Calculated properties

* ordered Ba0.5Sr0.5La2O4 (space group Pmc2_1): r2SCAN electron density of states mass 1.1 m_e, effective density of conduction states at 300 K 2.8e+19 per cm³, distance to the next conduction band 0.23 eV, hole mass 6.2 m_e, hole density of states mass 7.2 m_e, effective density of valence states at 300 K 4.9e+20 per cm³
* FeSbSe (space group P2_1/c): r2SCAN electron density of states mass 7.5 m_e, effective density of conduction states at 300 K 5.1e+20 per cm³, distance to the next conduction band 0.03 eV, hole mass 1.7 m_e, hole density of states mass 2.9 m_e, effective density of valence states at 300 K 1.3e+20 per cm³
* Ca6N3H2Br (space group P-3m1): r2SCAN shifted to the HSE06 gap refractive index at 589 nm (across c) 2.23, refractive index at 589 nm (along c) 2.31
* Sc2NiSe (space group Cmcm): r2SCAN mean Bader charge (Sc) 1.55 e, mean Bader charge (Ni) -1.65 e, mean Bader charge (Se) -1.45 e
* calcite-type MnCO3: HSE06 calculated band gap 5.41 eV
* LaYRh2In4 (space group Amm2): r2SCAN elastic constant (C44) 14.6 GPa, elastic constant (C55) 46.7 GPa, elastic constant (C66) 66.9 GPa
* MgZrMn2Ge2 (space group P4mm): r2SCAN electrons per atom (filled shells, Zr 4d) 3.2, band centre from the Fermi level (filled shells, Zr 4d) -2.01 eV, electrons per atom (filled shells, Mn 3d) 5.7, band centre from the Fermi level (filled shells, Mn 3d) -2.65 eV, electrons per atom (filled shells, Ge 4s) 1.5, band centre from the Fermi level (filled shells, Ge 4s) -9.13 eV
* K3LuSi2O7 (space group P6_3/mmc): r2SCAN electron mass (in the ab plane) 0.64 m_e, electron mass (along c) 0.56 m_e
* BaMg2In (space group Cmcm): r2SCAN bulk modulus 30 GPa
* NiAsO2 (space group R-3m): r2SCAN+U volume 11.4 Å³/atom
* Sr2MgSn6 (space group P-3m1): r2SCAN plasma frequency 4.91 eV, rms Fermi velocity 7.99 ×10⁵ m/s, resistivity times mean free path 17.5 ×10⁻¹⁶ Ω m², lowest plasma frequency 3.29 eV, highest plasma frequency 5.54 eV, resistivity times mean free path along best axis 14.0 ×10⁻¹⁶ Ω m²
* YRhIrGe2 (space group P4/nmm), 193Ir Mössbauer resonance: r2SCAN isomer shift against Ir metal (Ir) -0.52 mm/s